Q: What does PBEsol on HSE06 geometries give for a Si dangling bond (backed by three O) with As in place of the Si (charge 0; 4.7 Å into the amorphous SiO2 from the interface at the Si face (0001) of 4H-SiC; nearest its centre are As at 0.0 Å, O at 1.7 Å and O at 1.8 Å) in a stack of SiO2 on the polar faces of 4H-SiC (remark: atoms' shifts narrowly missed their lab check; one small model of the interface)?
A: The initial-state O 1s binding-energy shift caused by the defect (one atom 3.7 Å from the defect's centre) is 0.02 eV, the initial-state Si 2p binding-energy shift caused by the defect (mean over 2 atoms 3.9 Å from the defect's centre) is 0.02 eV and the initial-state Si 2p binding-energy shift caused by the defect (one atom 4.0 Å from the defect's centre) is 0.03 eV.